First-principles data

the gas-phase ligand exchange RuCl2(CO)3 + AlH3 → RuHCl(CO)3 + AlH2Cl by transition-state theory with Eckart tunneling on PBE0-D3(BJ)//ωB97X-D3(BJ) (remark: not checked against measurements; in ωB97M-V at 300 °C it's limited by collisions, so only an upper bound; overstated, as the saddle lies below the reactants; the pair may be trapped as a complex) => log₁₀ of the second-order rate constant (cm³ molecule⁻¹ s⁻¹) in the infinite-pressure limit at 100 °C -9.4, log₁₀ of the second-order rate constant (cm³ molecule⁻¹ s⁻¹) in the infinite-pressure limit at 200 °C -9.3, log₁₀ of the second-order rate constant (cm³ molecule⁻¹ s⁻¹) in the infinite-pressure limit at 300 °C -9.3, log₁₀ of the second-order rate constant (cm³ molecule⁻¹ s⁻¹) in the infinite-pressure limit at 400 °C -9.2
SiMe4 adsorbed on chlorinated monoclinic HfO2(-111), with 2.3 terminal Cl and 6.9 bridging Cl per nm², adsorbed as the whole molecule, 0.76 per square nanometre by ωB97M-V//r2SCAN+rVV10 (remark: not checked against measurements) => binding energy to the surface (negative if bound) -0.43 eV
gas-phase dissociation Fe(CO)4(OH2)⁻ (in loosely held pieces) → Fe(CO)3(OH2)⁻ (as loosely held pieces) + CO by ωB97M-V//ωB97X-D3(BJ) (remark: not checked against measurements; the double hybrid and the other functionals disagree; a ground state's spin is unsure) => dissociation energy at 0 K 1.81 eV
parallel bilayer of boron phosphide on WS2 with its upper layer shifted 5/12 of the cell's long diagonal from AbA Ab stacking, sites lettered from the bottom, anions in capitals, strained to a common lattice, AbA Bc is at 1/3 by r2SCAN+rVV10 (remark: not checked against measurements) => energy relative to AbA Bc stacking 9.04 meV per unit cell, interlayer gap Δz between the interfacial atomic planes 3.441 Å, electrostatic potential jump from the vacuum below to the vacuum above 133.4 mV
SiGe:Bi (F-43m, N_Bi = 8.7×10²⁰ cm⁻³, 3.7% of Si sites), ordered alloy, neutral dopants in a periodic supercell, undoped r2SCAN lattice parameters by r2SCAN (remark: not checked against measurements) => spin-orbit correction to the Fermi energy measured from the conduction band minimum of the undoped host with rigid bands at the same electron density 0.000 eV
non-crystalline Si4O5N2, one CO2 molecule by r2SCAN+rVV10 (remark: not checked against measurements; a learned potential made the glass; for the intact gas, which may also react with the glass) => energy of solution at the energetically preferred site (w.r.t. the free gas, negative means bound, median of 5 model cells) -0.46 eV, incorporation energy with zero-point correction at the most stable site (from the free gas, negative if exothermic, median over 5 cells) -0.42 eV
Mo(NtBu)2(NMe2)2 adsorbed on Ru(0001), with a full layer of H in fcc hollows, adsorbed as the whole molecule, 0.63 per square nanometre by r2SCAN+rVV10 (remark: at best metastable, as a reacted form is lower in r2SCAN+rVV10) => shortest non-bonded adsorbate H to surface Ru distance 2.96 Å, largest change in Mo–N bond distance upon adsorption 0.031 Å
CF2 adsorbed on fluorinated rutile SnO2(110), with 4.7 terminal F and 4.7 bridging F per nm², coverage 0.78 per nm², intact by HSE06-D3//r2SCAN+rVV10 (remark: not checked against measurements; depends on the slab's thickness; at best metastable, as a reacted form is lower in r2SCAN+rVV10; a bond of the surface opens) => binding energy to the surface (negative if bound) -0.75 eV